DFT results

We ran DFT-HSE06 on tetragonal Ga2KNaSi2 (P4mm) (on the lattice of KNaAl2Si2) and found that its theoretical energy gap is 0.00 eV.

We ran DFT-HSE06 on rock-salt MgSe (Fm-3m) and found that its theoretical energy gap is 2.65 eV. Measurements on MgSe (zincblende, F-43m) find a band gap of 4.0 eV.

When tetragonal Mg2N4SiSn (I-42m) (-4.5% uniaxial strain along [100]) is calculated with mTASK, the theoretical energy gap is 2.62 eV.

When monoclinic Ba2Zn3 (C2/m) is calculated with optB86b-vdW, the theoretical energy gap is 0.00 eV.